Simulation summary

Sc-Zr compound Sc<sub>3</sub>Zr (space group P2<sub>1</sub>/m, #11)
functional: r2SCAN
average distance from Zr to its 12 nearest neighbors: 3.238 Å